{"compound": "titanium ditelluride/1L-ZrS₃", "method": "r2SCAN+rVV10 with HSE06 band edges", "remark": "this method failed a lab check: a barrier's change between two contacts, against spectra", "Φ_Bn [eV]": 0.312, "Φ_Bp [eV]": 1.712}
{"compound": "film of lanthanum bismuthide (100) on sodium fluoride (100)", "method": "r2SCAN+rVV10 with HSE06 band edges", "remark": "this method failed a lab check: a barrier's change between two metals on one substrate", "Φ_Bn [eV]": 2.32, "Φ_Bp [eV]": 6.51}
{"compound": "BaMg₂Sb₂(101̄1) covered by platinum(II) sulfide (110)", "method": "r2SCAN+rVV10 with HSE06 band edges", "valence-band edge of PtS above that of BaMg₂Sb₂ [eV]": -0.68, "conduction-band edge of PtS above that of BaMg₂Sb₂ [eV]": -0.28}
{"compound": "gold(111)/tantalum carbide (110) stack", "method": "r2SCAN+rVV10", "reversible work per unit area to separate the interface into two free surfaces [J m⁻²]": 3.16, "metal–substrate work of adhesion W_a (not exceeding 2σ_metal) [J m⁻²]": 2.45, "Young contact angle θ_Y [°]": 0, "equilibrium interfacial distance d_0 [Å]": 2.19}
{"compound": "InAs₀.₆₂₅P₀.₂₅Sb₀.₁₂₅/HgZnTe (31.25% Hg) heterostructure on a (110) GaSb substrate", "method": "HSE06 + SOC", "valence-band edge of InAs₀.₆₂₅P₀.₂₅Sb₀.₁₂₅ above that of Hg₀.₃₁₂₅Zn₀.₆₈₇₅Te [eV]": -0.136, "computed energy gap of InAs₀.₆₂₅P₀.₂₅Sb₀.₁₂₅ [eV]": 0.309, "computed energy gap of Hg₀.₃₁₂₅Zn₀.₆₈₇₅Te [eV]": 1.123}
{"compound": "cubic germanium telluride (100)/lead tetrafluoride (001) interface", "method": "r2SCAN+rVV10", "work per unit area to separate the interface into two free surfaces [J m⁻²]": 1.30, "minimum distance across the interface d_min [Å]": 1.81, "potential step due to the interface dipole [eV]": -3.89}
{"compound": "As in place of Si at the interface of C49-TiSi2(021) on Si(110)", "system": "1.19×10¹⁴ per cm²", "method": "HSE", "remark": "the contact is strongly strained; the reference site may not be converged; an idealized interface; the same calculation in r2SCAN failed its lab check", "energy change on moving the impurity from bulk silicon to the interface [eV]": -1.21, "interface segregation energy relative to bulk C49-TiSi₂ [eV]": -0.94, "energy of the impurity in bulk C49-TiSi₂ with respect to bulk silicon [eV]": -0.27}
{"compound": "BaHf on top of a-HfO₂", "method": "r2SCAN with HSE06 band edges", "remark": "a learned potential made the glass; doubtful", "Φ_Bp [eV]": 4.495}